Task: estimate the B2GP-PLYP-D3(BJ)//ωB97X-D3(BJ) result for the process e⁻ + Sb(CF3)Cl2 → SbCl2⁻ + CF3 (DEA, gas phase) (remark: not checked against measurements; a ground state's spin is unsure).
Answer: minimum energy thermochemically required for the reaction at 0 K 0.38 eV

Q: What does RPBE on r²SCAN+rVV10 geometries give for single In atom on freestanding GaS monolayer with one S vacancy in the top S layer (remark: the same calculation in r2SCAN+rVV10 missed its lab check)?
A: The adsorption energy at the most stable site, relative to the isolated atom (positive = bound) is 1.21 eV, the E_TS (through-sheet penetration, free atom = 0) is 1.54 eV, the relative energy of the deepest site (zero: adatom on pristine sheet) is -0.80 eV and the E_TS for penetration vs. adatom on the pristine sheet is 1.95 eV.

Task: estimate the transition-state theory on rev-vdW-DF2//r²SCAN+rVV10 result for the reaction SiH4(g) → SiH3* + H* (dissociative adsorption) at the two atoms of one dimer (bare Si and bare Si) on clean Si(001)-2×1, with one P atom in the nearest like top site that isn't bonded to the site (2.36 nm² cell) (remark: r2SCAN+rVV10 missed its lab check on barriers).
Answer: log10 of the rate in s⁻¹ per unoccupied site for gas-phase reactant at 1 Torr crossing the barrier at 400 °C 2.5, log10 of the rate in s⁻¹ per unoccupied site for gas-phase reactant at 1 Torr crossing the barrier at 600 °C 2.6, log10 of the rate in s⁻¹ per unoccupied site for gas-phase reactant at 1 Torr crossing the barrier at 800 °C 2.7, log10 of the rate in s⁻¹ per unoccupied site for gas-phase reactant at 1 Torr crossing the barrier at 1000 °C 2.9, log10 k (s⁻¹) for barrier crossing from the adsorbed state, 400 °C 9.9 and log10 k (s⁻¹) for barrier crossing from the adsorbed state, 600 °C 10.3

Q: What does transition-state theory on ωB97M-V//r²SCAN+rVV10 with a CCSD(T) cluster correction give for the reaction O-Si(nPr)Cl2* + H → O-SiCl2* + C3H8 (ligand's removal by a hydrogen atom; following O-H* + Si(nPr)Cl3 → O-Si(nPr)Cl2* + HCl; the grafted Si is bonded to one O of the surface) on hydroxylated α-cristobalite SiO2(101) with 4.9 single silanols per nm² (A = 1.63 nm² per surface cell) (remark: not checked against measurements)?
A: The log10 of the rate in s⁻¹ per unoccupied site for gas-phase reactant at 1 Torr crossing the barrier at 100 °C is -13.2, the log10 of the rate in s⁻¹ per unoccupied site for gas-phase reactant at 1 Torr crossing the barrier at 200 °C is -9.3, the log10 of the rate in s⁻¹ per unoccupied site for gas-phase reactant at 1 Torr crossing the barrier at 300 °C is -6.7 and the log10 of the rate in s⁻¹ per unoccupied site for gas-phase reactant at 1 Torr crossing the barrier at 400 °C is -4.9.

Q: What does r²SCAN on r²SCAN+rVV10 geometries give for an O atom (bonded to H and C, and to Al of the surface) of intact adsorbed acetylacetone (enol) on clean (10-10)-oriented AlN surface (adsorption density 1.08 nm⁻²) (remark: at best metastable, as a reacted form is lower)?
A: The ground-state QTAIM charge of O is -1.27 e, the Bader charge on O in the core-hole state, including the charge of the hole is -0.81 e and the Bader electrons gained by the adsorbate upon core-hole creation (overestimates the charge transfer) is 0.26.

Q: What does r²SCAN+rVV10 give for a surface Al atom (bonded to 3 O, and to C of the adsorbate; 0.4 Å above the adsorbate-free surface's top heavy atom) beside reacted GaEt3 (split into C4H10Ga (on Al and O) and C2H5 (on Al)) on clean α-Al2O3(0001) (adsorption density 0.73 nm⁻²) (remark: other products may be lower)?
A: The minimum Al–O bond length is 1.70 angstrom, the longest Al–O bond length is 1.80 angstrom and the bond length between surface Al and adsorbate C is 2.08 angstrom.

Q: What does transition-state theory on HSE06-D3(BJ)//r²SCAN+rVV10 give for the reaction [C4H12NSi]H* + MoCl5 → [C4H12NSi]MoCl4* + HCl at a full inhibitor layer of bis(dimethylamino)dimethylsilane (bound by SiMe2(NMe2)2 + 2 H* → SiC4H13N* + C2H7N; 2.0 per nm²), less one molecule per cell, on amorphous WO3 with an OH density of 4.1 nm⁻², as a model of native W oxide (supercell area 1.46 nm², p_gas = 10 Pa) (remark: not checked against measurements; from a constrained structure, not a true saddle; one patch of a glass that a learned potential made; with estimated vibrations)?
A: The log10 of the net rate per site in s⁻¹ at 250 °C, ignoring competing reactions is -19.7, the log10 of the net rate per site in s⁻¹ at 400 °C, ignoring competing reactions is -12.7 and the log10 of the net rate per site in s⁻¹ at 550 °C, ignoring competing reactions is -10.1.

Q: What does LAK on r²SCAN geometries give for an O atom (bonded to 1 In, 1 Ga and 2 Zn; 3.23 Å from the defect) at an O vacancy (charge +2; the missing O was bonded to 2 In and 2 Zn; nearest metals Zn at 1.6 Å, Zn at 1.9 Å, In at 2.5 Å, In at 2.6 Å and Ga at 3.0 Å) in a-InGaZnO4 model prepared by cooling at 270 K/ps (remark: such values missed their lab check; a learned potential made the glass; includes a lasting rearrangement of the glass)?
A: The ¹⁷O C_Q is -1.28 MHz.

Task: estimate the r²SCAN+rVV10 result for Ag ad-cluster of 6 atoms on Ir(111) (energetically best arrangement flat on the substrate).
Answer: smallest Ag-Ag separation within the cluster 2.81 angstrom, nearest-neighbor distance to a surface Ir atom 2.72 angstrom, Σq_Bader over the cluster atoms 0.64 e, total Hirshfeld spin moment of the cluster 0.0 Bohr magnetons and cluster–support adhesion energy, E_adh (gas-phase cluster fixed in the adsorbed geometry as reference, positive for binding) 9.73 eV

Task: estimate the r²SCAN result for a N–vacancy defect pair (N_O–V_O) in cubic O3Y2 (space group Ia-3, no. 206) (energetically preferred configuration in each charge state) (remark: its two charges lie on unlike sites or axes; not checked against measurements).
Answer: charge-state transition level (0/-) referenced to the VBM 3.83 eV, shift per unit pressure of the (0/-1) defect level measured from the valence band edge, E_T − E_V 10 meV/GPa and pressure coefficient of the depth of the (0/-1) charge transition level below the conduction band edge 17 meV/GPa

Task: estimate the r²SCAN+rVV10 result for the perovskite compound LaLuO3 ((001)-oriented film under -3% biaxial strain, space group P21/m) (remark: not checked against measurements; 4f levels left out).
Answer: fractional contribution of oxygen to the valence band edge 0.91, fractional contribution of lutetium to the valence band edge 0.08, proportion of the conduction band edge derived from lanthanum states 0.65 and proportion of the conduction band edge derived from lutetium states 0.32

Q: What does LDA on rescaled PBEsol geometries give for the (111) surface of Rh (space group Fm-3m) (unreconstructed) (remark: not checked against measurements)?
A: The surface energy γ is 2.62 J/m^2.

Task: estimate the B2GP-PLYP-D3(BJ)//ωB97X-D3(BJ) result for the gas-phase dissociative ionization e⁻ + AlH2(SMe) → AlH2⁺ + SMe + 2 e⁻ (remark: not checked against measurements).
Answer: minimum energy thermochemically required for the reaction at 0 K 10.91 eV

Q: What does HISS give for Rh incorporated on the Si sublattice (Rh_Si) in beta-N4Si3 (space group P63/m, no. 176) (spin-polarized, total moment 0 μB at charge state -3 and 1 μB at charge state -4) (remark: one charge is never the lowest (negative U); the spin is unsure; an unsure charge correction)?
A: The configuration coordinate displacement ΔQ for the -3/-4 transition is 2.65 amu^½ Å and the maximum atomic displacement between charge states -3 and -4 is 0.23 angstrom.

Q: What does RPBE-D3//r²SCAN+rVV10 give for benzene adsorbed on hydroxylated monoclinic HfO2(-111), with 2.3 terminal OH and 2.3 bridging OH per nm² (molecular adsorption, coverage 0.76 nm⁻²) (remark: not checked against measurements)?
A: The adsorption energy (negative if bound) is -0.64 eV.

Task: estimate the ωB97M-V//ωB97X-D3(BJ) result for an intermediate of the gas-phase reaction Hf(CH3O)3Cp + Si(NH2)4 → Hf(CH3O)3(NH2) + Si(NH2)3(cyclo[CHCHCHCHCH]) (singlet, with both the old and the new bonds; second reactant: a molecular model of an amino group; surface modeled: silicon nitride) (remark: not checked against measurements).
Answer: enthalpy relative to the separated reactants at 298 K 62.6 kJ/mol

Task: estimate the binary-encounter-Bethe (BEB) theory on Hartree-Fock orbitals with an ωB97M-V threshold result for gaseous Se(NH2)(NEtMe) (name: amido(ethylmethylamido)selenium) (remark: not checked against measurements).
Answer: total ionization cross section at an incident electron energy of 70 eV 16.9 Å², total ionization cross section at an incident electron energy of 100 eV 16.4 Å², total ionization cross section at an incident electron energy of 200 eV 12.9 Å², total ionization cross section at an incident electron energy of 500 eV 7.49 Å² and total ionization cross section at an incident electron energy of 1000 eV 4.53 Å²

Q: What does ωB97X-D3(BJ) give for the reactant complex of the gas-phase protolysis MoOCl3 + CH3OH → MoO(CH3O)Cl2 + HCl (doublet)?
A: The H-Cl bond distance (bond that forms during the reaction) is 2.49 angstrom and the Mayer bond order of the H–Cl bond formed in the reaction is 0.03.

Q: What does HSE06 give for Se incorporated on the O sublattice (Se_O) in bixbyite In2O3 (energetically preferred configuration in each charge state) (remark: not checked against measurements)?
A: The formation energy change ΔE_form of the defect in charge state 0 for a -1.5% hydrostatic change in cell volume is 293 meV, the formation energy change ΔE_form of the defect in charge state 0 for a +1.5% hydrostatic change in cell volume is -287 meV, the formation energy shift for q = 0 under -2% in-plane biaxial strain on (001), energetically preferred orientation is 298 meV, the formation energy shift for q = 0 under +2% in-plane biaxial strain on (001), energetically preferred orientation is -461 meV, the E_form(ε = -1%) − E_form(ε = 0), uniaxial σ ∥ [110], q = 0, lowest-energy orientation is 12 meV and the E_form(ε = +1%) − E_form(ε = 0), uniaxial σ ∥ [110], q = 0, lowest-energy orientation is -133 meV.

Q: What does rev-vdW-DF2 give for the reaction H2* + Br* → HBr* + H* on Si-terminated TiSi(210) (axes b < c < a) (remark: not checked against measurements)?
A: The ΔE of reaction with adsorbates at infinite separation is 1.16 eV.

Q: What does PBEsol give for the Σ9 (114)[1-10] symmetric tilt grain boundary in rock-salt HfN (remark: not checked against measurements; the cut leaves faces that lie above the crystal's plain ones)?
A: The work of separation, W_sep is 2.99 J/m^2.

Q: What does PBEsol on r²SCAN+rVV10 geometries give for a Pca2_1 ZrO2 (111) slab in vacuum (5 cation layers) (polar axis c, with 1 × (O²⁻ added on the positive face and O²⁻ taken off on the negative face) per 46 Å² cell) (remark: not checked against measurements)?
A: The polymorph energy of the bulk from which the slab was cut, measured from the monoclinic (P21/c) bulk is 52.3 meV per cation and the vacuum-level shift on going from the negatively to the positively polarised face is 0.17 eV.

Task: estimate the rev-vdW-DF2 result for the surface reaction MoCl2* + H* → MoCl* + HCl* on the Si-terminated Mo5Si3(110) surface (remark: this method missed its lab check; only an estimate, as no saddle converged).
Answer: activation energy relative to the separately adsorbed reactants 2.20 eV

Q: What does ωB97M-V//ωB97X-D3(BJ) give for the metathesis reaction Rh(CH2CHCH2)3 + Si2H6 → RhH(CH2CHCH2)2 + CH2CHCH2SiH2SiH3 in the gas phase (remark: not checked against measurements)?
A: The reaction enthalpy ΔH_r (298 K) is 23.7 kJ/mol, the ΔG of reaction at 100 °C and 1 bar is 7.4 kJ/mol, the ΔG of reaction at 200 °C and 1 bar is 3.8 kJ/mol, the ΔG of reaction at 300 °C and 1 bar is 0.3 kJ/mol and the ΔG of reaction at 400 °C and 1 bar is -3.0 kJ/mol.